First-principles data

We ran PBEsol on tetragonal MnPt14Pd (No. 123) and found that its length of lattice vector a is 5.513 Å and its length of lattice vector c is 7.831 Å.
When the (110) surface of tetragonal Sc4PtIn3 (No. 123) (11.4 Å film) is calculated with r²SCAN, the DOS within ~0.2 eV of EF is 0.641 states/eV per atom.
When rhombohedral PtNi2Sn4 (No. 166) is calculated with PBEsol (remark: without LO-TO splitting), the maximum zone-center phonon frequency (no LO-TO splitting) is 209 1/cm.
When the (010) surface of monoclinic KCaBrI2 (No. 11) (6.9 Å film) is calculated with HSE06, the surface energy is 0.20 J/m^2.